DFT results

DFT-r2SCAN predicts that Hf$_{4}$Sc$_{2}$RbB$_{10}$O$_{2}$ (P3m1) has a formation energy per atom of -1.36 eV per atom.
DFT-r2SCAN predicts that half-Heusler SnAuMg(110) surface has a surface formation energy of 0.90 J/m².